Calculated properties

CH3OH* → CH2OH* + H* on Ru(10-15) with 2.4 Me-amd per nm², 1.69 nm² cell, Me-amd: N,N'-dimethylacetamidinate / optB88-vdW//rev-vdW-DF2 (remark: the same calculation in rev-vdW-DF2 missed its lab check on clean surfaces' barriers; the clean surface's cell may differ in width) / ETS(covered) − ETS(clean), both relative to the gas phase 0.48 eV